Calculated properties

Compound & Space group & Functional & Result \\
\hline
Ba2Ca3Mg2 intermetallic & Cmmm & r2SCAN & E_coh 1.98 eV atom⁻¹; Fermi-level density of states 0.98 per eV per atom; γ_band 16.24 mJ/(mol K²); theoretical density 2.46 g/cm3 \\
potassium plutonium titanium sulfide (K4Pu3TiS8) & R-3m & r2SCAN+rVV10 & E_coh 4.63 eV atom⁻¹; theoretical density 4.89 g/cm3 \\
rubidium uranium sulfide (Rb3U2S7) & C2/m & r2SCAN+rVV10 & E_coh 4.53 eV atom⁻¹; theoretical density 4.66 g/cm3 \\
La6AgGa & I4/mmm & r2SCAN & E_coh 3.91 eV atom⁻¹; Fermi-level density of states 0.82 per eV per atom; γ_band 15.36 mJ/(mol K²); theoretical density 6.34 g/cm3 \\
potassium protactinium tin sulfide (K2PaSnS4) & P2/m & r2SCAN+rVV10 & E_coh 4.52 eV atom⁻¹; theoretical density 4.26 g/cm3 \\
cesium uranium sulfide (Cs3U2S7) & C2/m & r2SCAN+rVV10 & E_coh 4.56 eV atom⁻¹; theoretical density 5.11 g/cm3 \\
scandium cobalt germanide (ScCoGe) & P-62m & r2SCAN & E_coh 4.88 eV atom⁻¹ \\